Sc$_{2}$IrNiPt$_{2}$ (C2/m, no. 12) by PET-OMat-S (machine-learned potential) → VRH shear modulus G 74.63 GPa, Young's modulus (Voigt–Reuss–Hill average) 196.1 GPa, highest Gamma-point phonon wavenumber of the calculated cell 306.6 cm⁻¹, ν$_{H}$ 0.314, v$_{L}$ (polycrystal) 4.722 km s⁻¹, polycrystalline shear wave velocity 2.461 km s⁻¹